AgCuRe2O8 (C2/m) by r2SCAN+rVV10 => field gradient Vzz (Ag) -19.0 ×10²¹ V/m², field gradient's asymmetry (Ag) 0.37, field gradient Vzz (Cu) 5.44 ×10²¹ V/m², field gradient's asymmetry (Cu) 0.03, quadrupole coupling size (Cu) 28.9 MHz, highest NQR line (Cu) 14.5 MHz
Ca3Ag2Al (P4/mmm) by r²SCAN => field gradient Vzz (Al) -1.95 ×10²¹ V/m², field gradient's asymmetry (Al) 0.00, quadrupole coupling size (Al) 6.92 MHz, highest NQR line (Al) 2.08 MHz
monoclinic TlCa2ScBr8 (P2/m, No. 10) by r2SCAN+rVV10 => field gradient Vzz (Tl) 8.85 ×10²¹ V/m², field gradient's asymmetry (Tl) 0.66, field gradient Vzz (Ca) -0.95 ×10²¹ V/m², field gradient's asymmetry (Ca) 0.84, quadrupole coupling size (Ca) 0.933 MHz, highest NQR line (Ca) 0.185 MHz
monoclinic La5Ni2Ge5 (C2/m, No. 12) by r²SCAN => field gradient Vzz (Ni) 2.98 ×10²¹ V/m², field gradient's asymmetry (Ni) 0.06, quadrupole coupling size (Ni) 11.7 MHz, highest NQR line (Ni) 5.84 MHz
tetragonal KGe2Cl5 (I4/mcm, No. 140) by r2SCAN+rVV10 => field gradient Vzz (K) 0.092 ×10²¹ V/m², field gradient's asymmetry (K) 0.00, quadrupole coupling size (K) 0.134 MHz, highest NQR line (K) 0.067 MHz, field gradient Vzz (Ge) 14.5 ×10²¹ V/m², field gradient's asymmetry (Ge) 0.53
rhombohedral FrBiF6 (R-3, No. 148) by r²SCAN => field gradient Vzz (Fr) 11.1 ×10²¹ V/m², field gradient's asymmetry (Fr) 0.00, field gradient Vzz (Bi) -4.45 ×10²¹ V/m², field gradient's asymmetry (Bi) 0.00, quadrupole coupling size (Bi) 45.4 MHz, highest NQR line (Bi) 7.57 MHz
monoclinic RbCrP2O5S2 (C2, No. 5) by r²SCAN => field gradient Vzz (Rb) -1.12 ×10²¹ V/m², field gradient's asymmetry (Rb) 0.96, quadrupole coupling size (Rb) 3.61 MHz, highest NQR line (Rb) 2.06 MHz, field gradient Vzz (Cr) 2.59 ×10²¹ V/m², field gradient's asymmetry (Cr) 0.12
hexagonal CeIrAlH2 (P6_3/mmc, No. 194) by r²SCAN => field gradient Vzz (Al) 7.08 ×10²¹ V/m², field gradient's asymmetry (Al) 0.01, quadrupole coupling size (Al) 25.1 MHz, highest NQR line (Al) 7.53 MHz, field gradient Vzz (H) 1.03 ×10²¹ V/m², field gradient's asymmetry (H) 0.00
monoclinic HfZrNiSi2 (C2/m, No. 12) by r²SCAN => field gradient Vzz (Hf) -5.16 ×10²¹ V/m², field gradient's asymmetry (Hf) 0.77, quadrupole coupling size (Hf) 420 MHz, highest NQR line (Hf) 84.4 MHz, field gradient Vzz (Zr) 3.78 ×10²¹ V/m², field gradient's asymmetry (Zr) 0.59
Ba7TiN6 (Pbcn) by r²SCAN => field gradient Vzz (Ti) 2.15 ×10²¹ V/m², field gradient's asymmetry (Ti) 0.20, quadrupole coupling size (Ti) 12.8 MHz, highest NQR line (Ti) 2.74 MHz
orthorhombic SrIrIn3Ga (Pmma, No. 51) by r²SCAN => field gradient Vzz (Sr) -4.25 ×10²¹ V/m², field gradient's asymmetry (Sr) 0.97, quadrupole coupling size (Sr) 31.4 MHz, highest NQR line (Sr) 4.81 MHz, field gradient Vzz (Ga) 7.57 ×10²¹ V/m², field gradient's asymmetry (Ga) 0.62
BaMgAu5Si2 (P4/mmm) by r²SCAN => field gradient Vzz (Ba) 2.95 ×10²¹ V/m², field gradient's asymmetry (Ba) 0.00, quadrupole coupling size (Ba) 16.8 MHz, highest NQR line (Ba) 8.41 MHz, field gradient Vzz (Mg) 0.10 ×10²¹ V/m², field gradient's asymmetry (Mg) 0.00
tetragonal CaAgBi2 (P4/nmm, No. 129) by r2SCAN+rVV10 => field gradient Vzz (Ca) 0.16 ×10²¹ V/m², field gradient's asymmetry (Ca) 0.00, quadrupole coupling size (Ca) 0.162 MHz, highest NQR line (Ca) 0.035 MHz, field gradient Vzz (Ag) 0.45 ×10²¹ V/m², field gradient's asymmetry (Ag) 0.00
tetragonal Zr4ZnSn (P4/mcc, No. 124) by r²SCAN => field gradient Vzz (Zr) 7.37 ×10²¹ V/m², field gradient's asymmetry (Zr) 0.39, quadrupole coupling size (Zr) 31.3 MHz, highest NQR line (Zr) 9.14 MHz, field gradient Vzz (Zn) 3.98 ×10²¹ V/m², field gradient's asymmetry (Zn) 0.00
orthorhombic Au8Zn3Ga2 (Cmmm, No. 65) by r²SCAN => field gradient Vzz (Ga) 2.25 ×10²¹ V/m², field gradient's asymmetry (Ga) 0.08, quadrupole coupling size (Ga) 9.31 MHz, highest NQR line (Ga) 4.66 MHz
KNiAsO4 (R-3) by r2SCAN+U => field gradient Vzz (K) -1.85 ×10²¹ V/m², field gradient's asymmetry (K) 0.00, quadrupole coupling size (K) 2.70 MHz, highest NQR line (K) 1.35 MHz, field gradient Vzz (Ni) -0.069 ×10²¹ V/m², field gradient's asymmetry (Ni) 0.06
tetragonal SrPt3As (I4mm, No. 107) by r²SCAN => field gradient Vzz (Sr) 1.51 ×10²¹ V/m², field gradient's asymmetry (Sr) 0.00, quadrupole coupling size (Sr) 11.1 MHz, highest NQR line (Sr) 1.85 MHz, field gradient Vzz (As) -4.86 ×10²¹ V/m², field gradient's asymmetry (As) 0.00
orthorhombic MgAg3Ga2 (Cmmm, No. 65) by r²SCAN => field gradient Vzz (Mg) -0.71 ×10²¹ V/m², field gradient's asymmetry (Mg) 0.04, quadrupole coupling size (Mg) 3.40 MHz, highest NQR line (Mg) 1.02 MHz, field gradient Vzz (Ga) 1.32 ×10²¹ V/m², field gradient's asymmetry (Ga) 0.11
hexagonal Y8CuAl3 (P6_3mc, No. 186) by r²SCAN => field gradient Vzz (Cu) 2.61 ×10²¹ V/m², field gradient's asymmetry (Cu) 0.00, quadrupole coupling size (Cu) 13.9 MHz, highest NQR line (Cu) 6.93 MHz, field gradient Vzz (Al) 0.90 ×10²¹ V/m², field gradient's asymmetry (Al) 0.76
CsCuCrTe2Se (P21/m) by r2SCAN+rVV10 => field gradient Vzz (Cs) -8.61 ×10²¹ V/m², field gradient's asymmetry (Cs) 0.84, quadrupole coupling size (Cs) 0.714 MHz, highest NQR line (Cs) 0.142 MHz, field gradient Vzz (Cu) -3.30 ×10²¹ V/m², field gradient's asymmetry (Cu) 0.57
triclinic Cs4MnAs2S8 (P-1, No. 2) by r2SCAN+rVV10 => field gradient Vzz (Mn) 2.28 ×10²¹ V/m², field gradient's asymmetry (Mn) 0.37, quadrupole coupling size (Mn) 18.2 MHz, highest NQR line (Mn) 5.33 MHz
monoclinic Na5TlSn3 (P2_1/c, No. 14) by r²SCAN => field gradient Vzz (Tl) -11.3 ×10²¹ V/m², field gradient's asymmetry (Tl) 0.41
BaRu2P2 (I4/mmm) by r²SCAN => field gradient Vzz (Ba) -12.1 ×10²¹ V/m², field gradient's asymmetry (Ba) 0.00, quadrupole coupling size (Ba) 68.9 MHz, highest NQR line (Ba) 34.5 MHz, field gradient Vzz (Ru) 5.84 ×10²¹ V/m², field gradient's asymmetry (Ru) 0.00
orthorhombic GdGa (Cmcm, No. 63) by r²SCAN => field gradient Vzz (Gd) 2.49 ×10²¹ V/m², field gradient's asymmetry (Gd) 0.60, quadrupole coupling size (Gd) 76.4 MHz, highest NQR line (Gd) 40.5 MHz, field gradient Vzz (Ga) 1.04 ×10²¹ V/m², field gradient's asymmetry (Ga) 0.39
nissonite (Cu2Mg2(PO4)2(OH)2·5H2O) by r2SCAN+U+rVV10 => field gradient Vzz (Cu) -16.2 ×10²¹ V/m², field gradient's asymmetry (Cu) 0.23, quadrupole coupling size (Cu) 86.4 MHz, highest NQR line (Cu) 43.6 MHz, field gradient Vzz (Mg) 0.33 ×10²¹ V/m², field gradient's asymmetry (Mg) 0.42
Pt3In2Ga2 (C2/m) by r²SCAN => field gradient Vzz (In) -7.48 ×10²¹ V/m², field gradient's asymmetry (In) 0.79, quadrupole coupling size (In) 140 MHz, highest NQR line (In) 22.1 MHz, field gradient Vzz (Ga) -6.67 ×10²¹ V/m², field gradient's asymmetry (Ga) 0.61
tetragonal Rb2NaOBr (P4/mmm, No. 123) by r2SCAN+rVV10 => field gradient Vzz (Br) -4.01 ×10²¹ V/m², field gradient's asymmetry (Br) 0.00, quadrupole coupling size (Br) 29.9 MHz, highest NQR line (Br) 15.0 MHz
hexagonal Ca6PdBi2 (P-62m, No. 189) by r2SCAN+rVV10 => field gradient Vzz (Pd) 7.70 ×10²¹ V/m², field gradient's asymmetry (Pd) 0.00, quadrupole coupling size (Pd) 123 MHz, highest NQR line (Pd) 36.9 MHz, field gradient Vzz (Bi) -2.33 ×10²¹ V/m², field gradient's asymmetry (Bi) 0.00
TiNbGe2Sb2 (P4mm) by r²SCAN => field gradient Vzz (Ti) -2.30 ×10²¹ V/m², field gradient's asymmetry (Ti) 0.00, quadrupole coupling size (Ti) 13.7 MHz, highest NQR line (Ti) 2.94 MHz, field gradient Vzz (Nb) -5.30 ×10²¹ V/m², field gradient's asymmetry (Nb) 0.00
tetragonal Sc2Ir5InSi2 (P4/mbm, No. 127) by r²SCAN => field gradient Vzz (Sc) 1.93 ×10²¹ V/m², field gradient's asymmetry (Sc) 0.26, quadrupole coupling size (Sc) 10.3 MHz, highest NQR line (Sc) 2.19 MHz, field gradient Vzz (In) 1.59 ×10²¹ V/m², field gradient's asymmetry (In) 0.00
KCaInCl6 (P-31c) by r2SCAN+rVV10 => field gradient Vzz (K) -0.179 ×10²¹ V/m², field gradient's asymmetry (K) 0.00, quadrupole coupling size (K) 0.261 MHz, highest NQR line (K) 0.131 MHz, field gradient Vzz (Ca) 0.83 ×10²¹ V/m², field gradient's asymmetry (Ca) 0.00
monoclinic Sc5Ga5Al2 (C2/m, No. 12) by r²SCAN => field gradient Vzz (Al) 2.35 ×10²¹ V/m², field gradient's asymmetry (Al) 0.11, quadrupole coupling size (Al) 8.32 MHz, highest NQR line (Al) 2.49 MHz